DFT results

- Ca2Ag4Al5 (Fmmm), Cd substituting for Al (site 3 of 3), 1 in 15: DFT-HSE06 substitution energy 0.06 eV
- A15 niobium-germanium, tin substituting for niobium (Sn_Nb), 1 in 24: DFT-PBEsol substitution energy 0.24 eV
- AuAg3 (I4/mmm, no. 139), indium substituting for gold (In_Au), 1 in 8: r2SCAN+SOC (remark: doubtful: it includes the strain energy of another functional's geometry) substitution energy -0.08 eV
- AgPb2ClBr4 (C2/m, no. 12), indium substituting for lead (In_Pb), 1 in 6: LAK (remark: doubtful: it includes the strain energy of another functional's geometry) substitution energy 1.10 eV